Computed values

We ran r2SCAN+rVV10 on the etch step CF4(g) → CF3 (on 1 O) + F (on 1 Sn) (CF4 breaking its C-F bond) on adsorbate-free rutile SnO2(110) (computational cell spanning 1.29 nm² in the surface plane) (remark: sensitive to the slab's thickness; charges from the smooth valence density) and found that its partial charge (Bader) on the reacting tin at the transition state is 2.60 e, its partial charge (Bader) on the reacting oxygen at the transition state is -1.19 e, its partial charge (Bader) on the reacting carbon at the transition state is 2.55 e and its partial charge (Bader) on the reacting fluorine at the transition state is -0.72 e.
We ran r2SCAN+rVV10 on GaN(10-10) terminated by one OH per top Ga and one H per top N, after OH→Cl substitution of 1.0 per nm² (simulation cell with a 0.99 nm² cross-section parallel to the surface) and found that its ΔV_vac relative to the unmodified surface, referenced to the bulk-like potential in the slab interior is 0.26 eV.
We ran DD-RSH-CAM on a P-on-As substitution in Al4Sb3As (space group #215) (alloy with ordered site occupancies) and found that its only thermodynamically stable charge state is 0.00 e.
We ran DFT-LDA on polar orthorhombic (Pca21) ZrO2 with S on 1.56% of the anion sites (stress-free, Zr32O63S cell, single domain, axis 1 the long one and 3 along the polarization as counted from fluorite) (remark: not checked against measurements) and found that its C44 is 84 GPa, its C55 is 94 GPa and its C66 is 127 GPa.
When Ni3Si (space group Pm-3m) is calculated with optB86b-vdW on r2SCAN geometries, the ΔHf is -0.45 eV atom⁻¹. In experiments on it, the formation enthalpy is -149.1 kJ/mol (298 K).
When the first transition state in the aqueous cleavage of the Si-O bond of Si-OH at a bridgehead of the cage Si(OSiH2O)3SiH (a cluster model of SiO2) by water (3 further explicit waters, in pure water, associative path; at this point: Si-O forms) is calculated with B3LYP-D4/C-PCM, the Si(central)–O(leaving) bond length is 1.642 Å, the unsigned wavenumber of the imaginary mode is 83 1/cm, the incipient Si–O bond length is 2.163 Å and the angle θ between the incipient bond and the bond to the leaving group (LG) is 82 degrees.
We ran LAK on a Ti vacancy in a stack of amorphous ZrO2 between TiN(001) electrodes with 5.2 more O per nm² (in the interfacial atomic layer of the electrode at interface 1, 5 N and 1 O nearest neighbours, areal density 8.6×10¹³ cm⁻²) (remark: one site in one model; includes another atom's leaving its site; includes a wider rearrangement of the stack; another form of the defect shifts it differently; only its sign was checked against measurements) and found that its ΔSBH for electrons (positive = increase in effective work function) is 0.01 eV.
When InAlP2 (P-4m2) with Sn on 3.12% of the Al sites (3.4×10²⁰ cm⁻³) (ordered alloy, periodic array of neutral dopants, at the undoped r2SCAN lattice, no spin-orbit coupling) is calculated with r2SCAN meta-GGA (remark: not checked against measurements; its carriers are neither clearly free nor bound), the EV(doped) − EV(undoped) with the host cores aligned is -0.012 eV, the VBM spectral weight is 99 %, the Sn contribution to the valence band maximum is 0.3 %, the exchange splitting of the valence band maximum (minority minus majority spin) is 0.006 eV, the ΔE_CBM (doped minus undoped, host cores aligned) is -0.016 eV and the remaining spectral weight at the bottom of the conduction band is 99 %.